DFT results

isolated Ge adatom on clean wurtzite ZnO(101̄0) | r2SCAN+rVV10 (remark: a lower site may have been missed; the adatom is metastable, as it's lower once it enters or rearranges the surface) | adatom–O bond length (shortest) at the most stable site: 1.90 Å | adsorption height at the most stable site, measured from the clean surface's topmost atom: 1.48 Å | net Bader charge at the lowest-energy adsorption site: 0.73 e | size of the adatom's Hirshfeld spin moment at its lowest-energy binding site: 0.00 Bohr magnetons
Al adatom on clean anatase-TiO₂(101), single-adatom limit | r2SCAN+rVV10 | nearest-neighbor O distance at the saddle point of the minimum-barrier hop: 1.75 Å | perpendicular height at the transition state for the most favourable hop, referenced to the clean surface's highest atom: 1.69 Å | q_Bader(TS), lowest-barrier hop: 0.93 e | unsigned Hirshfeld spin moment of the adatom in the transition state for the easiest hop: 0.00 Bohr magnetons